Simulation summary

- Sb2S3 (space group P21/m): r2SCAN+D3(BJ) calculated E_g 1.09 eV [experiment: Sb2S3 (orthorhombic): band gap = 1.7 eV (0 K, approximate)]
- Sn5SSe3Te (space group I4mm), at 1 GPa: DFT (r2SCAN) volume strain ε_V -2.400 %